DFT results

1. AlBrI2 (space group Cm): BEEF-vdW formation energy -1.02 eV per atom
2. Cs2K2Cu3Ag (space group Pmm2): r2SCAN+SOC formation energy 0.31 eV per atom
3. Hf2TiTe6 (space group R-3): mBEEF (remark: doubtful: it includes the strain energy of another functional's geometry) formation energy -0.82 eV per atom
4. Ba2Mg3Ag (space group R-3m): HSE06 (remark: doubtful: it includes the strain energy of another functional's geometry) formation energy -0.10 eV per atom
5. NiCd2Zn3O6 (space group R3): LDA (remark: doubtful: it includes the strain energy of another functional's geometry) formation energy -1.31 eV per atom
6. Sr2LuBiO6 (space group C2/m): AM05 formation energy -2.54 eV per atom
7. CoNiAgIr (space group Pmm2): optB88-vdW (remark: doubtful: it includes the strain energy of another functional's geometry) formation energy 0.31 eV per atom
8. LaYSbN2 (space group I4mm): PBEsol formation energy -0.85 eV per atom
9. YAgOS (space group R-3m): LDA (remark: doubtful: it includes the strain energy of another functional's geometry) formation energy -2.18 eV per atom
10. TiNb2Mo2N5 (space group P3m1): r2SCAN formation energy -1.05 eV per atom
11. RbCrF6 (space group R-3): r2SCAN+rVV10 formation energy -2.74 eV per atom
12. BaZrS3 (space group Cmmm): MACE-MPA-0 (machine-learned potential) formation energy -1.76 eV per atom
13. BiInO3 (bismuth indate) (space group R3c): r2SCAN formation energy -1.57 eV per atom
14. CaPdN (space group P4/mmm): rev-vdW-DF2 formation energy -0.67 eV per atom
15. NaAlSnTeSe3 (space group P1): r2SCAN formation energy -0.79 eV per atom
16. WZr3Si3Ge (space group Pm): BEEF-vdW (remark: doubtful: it includes the strain energy of another functional's geometry) formation energy -0.56 eV per atom
17. Ga2AlB2P5 (space group R3m): HSE06 formation energy -0.29 eV per atom
18. V2Pt3Zn (space group P4/mmm): r2SCAN+SOC formation energy -0.61 eV per atom
19. Ba3PCl3 (space group Pm-3m): LDA formation energy -2.15 eV per atom
20. Sc3YAl2N6 (space group P-3m1): r2SCAN formation energy -1.77 eV per atom
21. Nb2CoIr3 (space group R-3m): LDA (remark: doubtful: it includes the strain energy of another functional's geometry) formation energy -0.29 eV per atom
22. ScAlN2 (space group C2/m): PET-OMAD-S (machine-learned potential) formation energy -1.61 eV per atom
23. MoNiCu2 (space group P4mm): HSE06 formation energy 0.16 eV per atom
24. Ti2V3Pd (space group R-3m): PBEsol formation energy -0.18 eV per atom